Computed values

Formula; Symmetry; Method; Result
hexagonal ScRu6As4; P-6m2, hexagonal; DFT-r2SCAN; "minimum Ru–As interatomic distance 2.38 Å; minimum Sc–As interatomic distance 2.97 Å"
tetragonal Zr2Si2SeS; P4mm, tetragonal; DFT-r2SCAN; mean atomic volume 17.9 Å³ per atom
La2AgSi; Amm2; DFT-r2SCAN; "absorption cross section per unit volume of a small sphere in water from 400 to 700 nm 20 μm²/μm³; absorption cross section per unit volume of a small sphere in water from 700 to 1350 nm 5.6 μm²/μm³"
trigonal RbGeVI6; P312, trigonal; r2SCAN+U+rVV10; "electron eff. mass (ab plane) 7.8 m_0; me* along c 23 m_0"
monoclinic La3CoGe3; C2/m, monoclinic; DFT-r2SCAN; "occupation n_5d per La atom 2.2; occupied La 5d band center relative to the Fermi level -1.95 eV; occupation n_4f per La atom 0.1; occupied La 4f band center relative to the Fermi level -1.47 eV; occupation n_3d per Co atom 7.7; occupied Co 3d band center relative to the Fermi level -2.11 eV"
tetragonal Mn2CrAl; P4/mmm, tetragonal; DFT-r2SCAN; "real part of the dielectric function at 633 nm 3.4; imaginary part of the dielectric function at 633 nm 16"
monoclinic RhGeS3; P21/m, monoclinic; r2SCAN+rVV10; "occupation n_4d per Rh atom 7.8; occupied Rh 4d band center relative to the Fermi level -2.93 eV; occupation n_4s per Ge atom 1.5; occupied Ge 4s band center relative to the Fermi level -8.19 eV; occupation n_4p per Ge atom 2.1; occupation n_3p per S atom 4.4"
tetragonal Pt6CuGa2; P42/mnm, tetragonal; DFT-r2SCAN; formation energy per atom -0.40 eV atom⁻¹
K3NaBr4; Cmmm; r2SCAN+rVV10; "hull distance 17 meV atom⁻¹; cohesive energy (E_coh) 3.15 eV atom⁻¹; volumetric mass density 2.93 g/cm^3"
triclinic C15H13BrCl2N2O3; P-1, triclinic; r2SCAN+rVV10 shifted to the HSE06 gap; "photon energy hν at the 1 per micron onset of direct absorption 4.27 eV; calculated excess of the optical onset over the energy gap 0.53 eV; photon energy hν at the 10 per micron onset of direct absorption 4.42 eV; direct-transition absorption coefficient α(589 nm) 0.00 per μm; ideal solar cell efficiency for a 0.5 μm thick absorber with direct absorption only 0.1 %"
ε-hafnium dihydride; I4/mmm, tetragonal; DFT-r2SCAN; "absorption cross section per unit volume of a small sphere in water from 400 to 700 nm 17 μm²/μm³; absorption cross section per unit volume of a small sphere in water from 700 to 1350 nm 5.9 μm²/μm³"
monoclinic RbCoHfS3; P21/m, monoclinic; DFT-r2SCAN; SOC-corrected cohesive energy 4.80 eV atom⁻¹
monoclinic Ca3Au2Sb2; C2/m, monoclinic; r2SCAN+rVV10; "real part of the dielectric function at 633 nm 5.9; imaginary part of the dielectric function at 633 nm 10"
BaCaSbF7; P21/c; DFT-r2SCAN; "electric field gradient Vzz at Ba 8.54 ×10²¹ V/m²; electric field gradient asymmetry η at the barium nucleus 0.43; magnitude of the Ba quadrupole coupling constant 48.7 MHz; position of the highest-frequency peak in the barium NQR spectrum 25.1 MHz; electric field gradient Vzz at Ca 2.29 ×10²¹ V/m²; electric field gradient asymmetry η at the calcium nucleus 0.76"
C10H12N2O6SZn; C2/c; r2SCAN+rVV10; "hull distance 180 meV atom⁻¹; cohesive energy (E_coh) 4.78 eV atom⁻¹; volumetric mass density 1.91 g/cm^3"
tetragonal Fe2Co2Ni2GaAl; P-4m2, tetragonal; DFT-r2SCAN; position of the highest-frequency peak in the aluminum NQR spectrum 0.060 MHz